First-principles data

We ran r2SCAN on MgAl₇Sb₈ (No. 216) and found that its magnetization M is 0.00 Bohr magnetons per atom. We ran r2SCAN on AlZr₃N₂ (No. 194) and found that its magnetization M is 0.00 Bohr magnetons per atom. We ran r²SCAN+U on Gd₁₅MgTi₁₅SiO₄₈ (No. 1) and found that its magnetization M is 1.12 Bohr magnetons per atom. We ran r2SCAN on Zr₂ZnSi₂ (No. 59) and found that its magnetization M is 0.00 Bohr magnetons per atom. When Ba₂PdH₄ (No. 14) is calculated with r²SCAN+rVV10, the magnetization M is 0.00 Bohr magnetons per atom. When Ta₂Mo₄C₅ (No. 10) is calculated with r2SCAN, the magnetization M is 0.00 Bohr magnetons per atom. When HfTiFe₂ (No. 123) is calculated with PBEsol, the magnetization M is 0.00 Bohr magnetons per atom. We ran r²SCAN+U on HfV₅O₁₄ (No. 29) and found that its magnetization M is 0.00 Bohr magnetons per atom.